First-principles data

Task: estimate the r2SCAN result for IrPt3Cu4As (space group Amm2).
Answer: shear modulus of elasticity 53 GPa and Young's modulus 146 GPa

Task: estimate the r2SCAN result for Tc7N (space group R-3).
Answer: shear modulus of elasticity 161 GPa and Young's modulus 413 GPa

Q: What does PBEsol give for Be₁₂BC₅ (space group #164)?
A: The shear modulus of elasticity is 210 GPa and the Young's modulus is 463 GPa.

Q: What does r2SCAN give for Ru₂Si (space group #139)?
A: The shear modulus of elasticity is 157 GPa and the Young's modulus is 398 GPa.

Task: estimate the r²SCAN+rVV10 result for GaCuGe₂P₄ (space group #121).
Answer: shear modulus of elasticity 60 GPa and Young's modulus 147 GPa

Q: What does r²SCAN+rVV10 give for SiTe2 (space group I-42d)?
A: The shear modulus of elasticity is 12 GPa and the Young's modulus is 30 GPa.

Q: What does r2SCAN give for TaZrB₄ (space group #166)?
A: The shear modulus of elasticity is 241 GPa and the Young's modulus is 556 GPa.

Task: estimate the r2SCAN result for Cs2RbCuSiTe4 (space group Cm).
Answer: shear modulus of elasticity 6 GPa and Young's modulus 16 GPa